DFT results

| Formula | Case | Functional | Remark | Core-electron binding energy shift ΔCEBE of O 1s from the O mean in the defect-free film [eV] |
|---|---|---|---|---|
| a-InGaZnO4 (low density, 5.24 g/cc) | O atom (of a hydroxyl; neighbours Zn at 1.97 Å (which has 4 O), In at 2.12 Å (4 O), In at 2.49 Å (6 O); H at 0.975 Å; 0.97 Å from the defect) at interstitial H (charge +1; as a hydroxyl; nearest metals Zn at 2.4 Å, In at 2.6 Å, In at 2.9 Å, In at 3.1 Å and Ga at 3.2 Å) | r²SCAN ΔSCF | a learned potential made the glass; without the cell's charged background, about 0.2 eV higher per unit of positive charge | 1.90 |